Formula & Symmetry & Case & Method & Result \\
\hline
BaCdBiF & #129 & - & r2SCAN meta-GGA & atomic volume 27.0 Å3/atom \\
CaIrSi3 & I4mm & element: Ir & PBEsol, harmonic & DFT-PBEsol per-axis ⟨u²⟩^(1/2) of Ir at T = 298 K 0.068 Å \\